compound & symmetry & system & method & remark & result \\
\hline
Si$_{52}$N$_{56}$H$_{16}$ model of Si-rich a-SiN:H with 13% hydrogen content & - & reaction Si-Si + H2O → Si-OH + H-Si of one molecule with one Si-Si bond, at one 2.37 Å bond picked for a low product, with the attacked Si bonded to 3 N and 1 Si, and the leaving Si to 3 N and 1 Si at angles of 98°, 98° and 117° to the bond, before the molecule comes & r²SCAN+rVV10 & the glass is a bond-switching model & Bader effective charge of the Si being attacked 2.43 e; Bader charge of the leaving silicon 2.12 e \\
2H-MoTe$_{2}$ & - & Si on the Mo site & r²SCAN+rVV10 & the spin is unsure & unpaired electron count at charge +2 0.0; unpaired electron count at charge 0 2; unpaired electron count at charge -1 1; unpaired electron count at charge -2 0.0; on-site magnetic moment of Si in the 0 charge state, integrated over the PAW sphere 0.01 μB; on-site magnetic moment of Si in the -1 charge state, integrated over the PAW sphere 0.01 μB \\
clean tungsten (110) surface & - & HfCl4 adsorbed on a full inhibitor layer of trimethoxy(phenyl)silane (bound by SiPh(OMe)3 → SiC9H13O3* + ½ H2; 1.3 per nm²), surface cell area 1.48 nm² & rev-vdW-DF2//r²SCAN+rVV10 & not checked against measurements; the inhibitors move aside, over an unknown barrier & ΔE$_{ads}$ for the molecularly adsorbed state (negative = stable) -1.33 eV \\
benzaldehyde adsorbed on amorphous SiO2 with 4.1 Si-CH3 per nm² & - & coverage 0.69 per nm², reacted: C8H9O (with CH3 from the surface, on Si) & RPBE-D3//r²SCAN+rVV10 & not checked against measurements; one small patch, and a learned potential made the glass; other products may be lower & reactive adsorption energy E$_{ads}$ vs. gas-phase adsorbate (more negative = stronger binding) -1.53 eV \\
OSG (SiCOH) with two methyl groups per three Si atoms (modeled as Si$_{27}$C$_{18}$O$_{45}$H$_{54}$) & - & reaction Si-CH3 + NH3 → Si-NH2 + CH4 of one molecule with one Si-CH3 bond, one site picked for a low-lying TS, d(Si–C) = 1.83 Å, attacked Si bound to 3 O + 1 C, leaving C to 3 H + 1 Si, ∠Si–C–X = 110°, 110°, 112° & PBE0-D3(BJ) on r²SCAN+rVV10 geometries & not checked against measurements; the glass is a bond-switching model & encounter complex energy relative to the infinitely separated molecule and glass 0.31 eV \\
wurtzite GaN alloyed with Li and P at 12.5% and 12.5% of the cation sites, respectively & - & stress-free, Ga$_{36}$Li$_{6}$P$_{6}$N$_{48}$ SQS supercell, one configuration, monodomain & LDA & not checked against measurements & elastic stiffness constant C$_{11}$ 290 GPa; elastic stiffness constant C$_{12}$ 110 GPa; elastic stiffness constant C$_{13}$ 83 GPa; elastic stiffness constant C$_{33}$ 306 GPa; elastic stiffness constant C$_{44}$ 80 GPa \\
diamond cubic Si & Fd-3m & Cu on Si's site, in its lowest form at each charge & DD-r²SCAN & the spin is unsure & relaxation volume ΔV$_{rel}$ of the -1 charge state, Fermi energy at the valence band edge -4.4 Å³; relaxation volume for q = -1, E$_{F}$ at the CBM -1.7 Å³; biaxial strain coefficient of the defect formation energy ((001) plane, tensile positive), lowest value over all orientations, charge state -1, Fermi energy at the valence-band edge -115 meV/%; largest (most positive) strain derivative of the formation energy among defect orientations, (001) biaxial tension, charge state -1, Fermi level at the valence band maximum 109 meV/%; strain sensitivity of the defect formation energy under [110] uniaxial tensile stress, signed minimum over orientations (q = -1, Fermi level at VBM) -54 meV/%; max. dE_f/dε over orientations (uniaxial stress ∥ [110], tensile ε > 0, q = -1, E$_{F}$ = E$_{VBM}$) 51 meV/% \\
one K atom on free-standing pristine monolayer 1T-HfS2 & - & - & r²SCAN+rVV10 & this method missed its lab check & E$_{bind}$ at the most favourable binding site, free-atom reference, positive when bound 2.80 eV; energy relative to bulk K at its deepest site -1.88 eV \\